crystal, system, functional, remark, defect-induced gain in Bader electrons of the electrode, net atomic charge of N from Bader analysis [e]
N on O's site in a stack of amorphous HfO2 between TiN(001) electrodes with 5.2 more O per nm², "2.1 Å from the electrode's outer plane at interface 1, at a site bonded to 1 Hf + 1 Ti, 8.6×10¹³ per cm²", PBEsol, one site in one model, -0.08, -1.33